DFT results

According to PBEsol on HSE06 geometries, Mn substituting for Ti in rutile TiO$_2$ [P4$_2$/mnm] (charge -2, spin 5/2, about D2h symmetry, nucleus: Ti with 6 O at 1.87 to 1.99 Å, 3.56 Å from the atom with the most spin, mean of 4 alike) (remark: hardly checked against measurements for such a metal) has a ⁴⁷Ti isotropic hyperfine coupling constant of 0.42 MHz and an axial component of the ⁴⁷Ti hyperfine tensor, (A∥ − a$_{iso}$)/2 of -0.18 MHz.
At the rev-vdW-DF2 level, surface reaction SiH$_3$N(CH$_3$)$_2$* → N(CH$_3$)$_2$* + SiH$_3$* over Si-terminated C54-phase TiSi$_2$(111) pre-covered by 4.4 adsorbed CH$_3$CH(CH$_3$)O per square nanometre (supercell area of 1.36 nm²) (remark: the layer has a lower arrangement that the search missed; the surface itself rearranges; counts from the reactant's rearranged layer; the top may be too high, as its layer is in a higher form than the reactant's; the search may have missed a lower arrangement of the layer) shows a transition-state N–Si bond length for the bond being broken of 2.59 Å, a magnitude of the TS imaginary frequency with the slab atoms held fixed of 205 1/cm, a transition-state net Bader charge of the adsorbate of -0.78 e and a ΔE$_{ZPE}$‡ for the forward reaction of 0.02 eV.
According to rev-vdW-DF2, the reaction SiHCl3* → SiCl3* + H* on Si-terminated PtSi(011) (axes b < a < c) precovered with 3.8 CH2CHCH2 per nm² (1.58 nm² cell) (remark: the barrier may be too high, as the path starts above the reactants' lowest state) has a transition-state Si–H bond length for the bond being broken of 1.65 Å, a magnitude of the TS imaginary frequency with the slab atoms held fixed of 115 1/cm, a transition-state net Bader charge of the adsorbate of -0.35 e and a ΔE$_{ZPE}$‡ for the forward reaction of -0.11 eV.
According to PBE0-D3(BJ)//ωB97X-D3(BJ), the gas-phase proton-transfer reaction MoO$_2$Br$_2$ + CH$_3$SH → MoO$_2$(CH$_3$S)Br + HBr (remark: the same calculation in ωB97M-V missed its lab check on transition metals' reaction enthalpies) has a ΔH$_r$(T = 298 K) of 20.1 kJ/mol.
At the r²SCAN+rVV10 level, an M-phase (P21/c) Hf$_{0.5}$Zr$_{0.5}$O$_2$ (011) film with 8 layers of metal ions and vacuum on both sides (Hf and Zr alternate layer by layer, nitrogen incorporated on each face as 1 × (2 N for 3 O) per 38 Å²) (remark: not checked against measurements) shows an average net cation charge from Bader analysis in cation layer 7, counted from the termination with the higher vacuum level of 2.56 e and an average net cation charge from Bader analysis in cation layer 8, counted from the termination with the higher vacuum level of 2.44 e.
At the HSE06-D3//r²SCAN+rVV10 level, Si$_2$H$_6$ on alpha-cristobalite SiO$_2$(101) bearing 4.9 surface F per nm² (adsorbed as the whole molecule, 0.61 per square nanometre) (remark: not checked against measurements) shows a binding energy to the surface (negative if bound) of -0.39 eV.
At the optB88-vdW//rev-vdW-DF2 level, the reaction MoH2Cp2* + O* → MoH2(cyclo[CCHCHCHCH])(Cp)* + OH* on Mo(321) precovered with 10.8 O per nm² (supercell area of 1.67 nm²) (remark: the same calculation in rev-vdW-DF2 missed its lab check on clean surfaces' barriers; an adsorbate's ring lies on the surface, and has nearly left its metal; an adsorbed state may be short-lived; it may split as it lands; the barrier may be far too high, as the path may not begin at the reactant's lowest pose) shows an energy barrier measured from the isolated adsorbed reactants of 2.00 eV.
At the HSE06 on r²SCAN geometries level, an O atom (bonded to 2 Ga and 2 Zn; 3.60 Å from the defect) at interstitial H (charge -1; as H on metal; nearest metals Ga at 1.9 Å, Ga at 2.0 Å, In at 2.0 Å, Zn at 2.6 Å and In at 3.3 Å) in In-Ga-Zn oxide (amorphous, 2:3:1 metal atomic ratio) (remark: such values missed their lab check; a learned potential made the glass; usually not the lowest form at this charge) shows a nuclear quadrupole coupling constant C_Q of ¹⁷O of 1.68 MHz.